Simulation summary

When a Cd-on-Si substitution (CdSi) in β-silicon nitride is calculated with HSE06 hybrid DFT, the Cd–N nearest-neighbour bond length for charge -1 is 2.04 angstrom, the cadmium displacement from the lattice site in the -1 charge state is 0.15 angstrom, the Cd–N nearest-neighbour bond length for charge -2 is 2.06 angstrom and the cadmium displacement from the lattice site in the -2 charge state is 0.11 angstrom.